Calculated properties

r2SCAN+rVV10 gives CaPTeY (R3m) a D<sub>calc</sub> of 4.41 g/cm³, an energy above the convex hull of competing phases of 113 meV/atom and a cohesive energy E<sub>c</sub> of 4.95 eV/atom. r2SCAN meta-GGA gives Ge<sub>3</sub>PdY<sub>2</sub> (P6/mmm) a D<sub>calc</sub> of 6.74 g/cm³, an energy above the convex hull of competing phases of 7 meV/atom, a cohesive energy E<sub>c</sub> of 4.88 eV/atom and a DOS at the Fermi level of 0.33 per eV per atom. r2SCAN meta-GGA gives Mg3RuO5 (Pmmm) a D<sub>calc</sub> of 3.89 g/cm³, an energy above the convex hull of competing phases of 249 meV/atom, a cohesive energy E<sub>c</sub> of 4.98 eV/atom and a DOS at the Fermi level of 0.13 per eV per atom. r2SCAN+U predicts that NiMnO3 (R3c) has a D<sub>calc</sub> of 5.72 g/cm³ and an energy above the convex hull of competing phases of 72 meV/atom. r2SCAN+rVV10 predicts that AlBiMnSc<sub>2</sub> (P-6m2) has a D<sub>calc</sub> of 5.68 g/cm³, an energy above the convex hull of competing phases of 151 meV/atom, a cohesive energy E<sub>c</sub> of 4.08 eV/atom and a DOS at the Fermi level of 0.40 per eV per atom. r2SCAN+rVV10 gives Sb<sub>2</sub>O<sub>3</sub> (antimony trioxide) (Pnma) (NM calculation) a D<sub>calc</sub> of 5.61 g/cm³ and a cohesive energy E<sub>c</sub> of 4.26 eV/atom. Experimentally, Sb2O3 (phase not stated) has a cohesive energy of 4.0547 eV per atom (0 K). Experimentally, Sb2O3 (valentinite, Pccn) has a density of 5.7 g/cm³. r2SCAN meta-GGA gives spinel zinc aluminum selenide a D<sub>calc</sub> of 4.86 g/cm³, an energy above the convex hull of competing phases of 42 meV/atom and a cohesive energy E<sub>c</sub> of 3.63 eV/atom. Experimentally, it has a density of 4.84 g/cm³ (spinel, metastable high-pressure phase, X-ray density). r2SCAN meta-GGA gives FePdTi<sub>2</sub> (Fm-3m) a D<sub>calc</sub> of 7.25 g/cm³, an energy above the convex hull of competing phases of 86 meV/atom, a cohesive energy E<sub>c</sub> of 4.84 eV/atom and a DOS at the Fermi level of 1.21 per eV per atom. r2SCAN+rVV10 predicts that LiTe<sub>4</sub>Ti<sub>2</sub> (R-3m) has a D<sub>calc</sub> of 5.35 g/cm³, an energy above the convex hull of competing phases of 64 meV/atom, a cohesive energy E<sub>c</sub> of 3.93 eV/atom and a DOS at the Fermi level of 0.27 per eV per atom. r2SCAN meta-GGA predicts that H<sub>2</sub>HfO (Pmmn) has a D<sub>calc</sub> of 10.38 g/cm³, a cohesive energy E<sub>c</sub> of 5.12 eV/atom and a DOS at the Fermi level of 0.01 per eV per atom. r2SCAN+U gives B<sub>12</sub>Cu<sub>6</sub>O<sub>25</sub> (P1) a D<sub>calc</sub> of 3.98 g/cm³ and an energy above the convex hull of competing phases of 62 meV/atom. r2SCAN+rVV10 predicts that Cd<sub>4</sub>Ge<sub>3</sub>Mg<sub>2</sub> (Immm) has a D<sub>calc</sub> of 5.96 g/cm³, an energy above the convex hull of competing phases of 67 meV/atom, a cohesive energy E<sub>c</sub> of 2.40 eV/atom and a DOS at the Fermi level of 0.14 per eV per atom.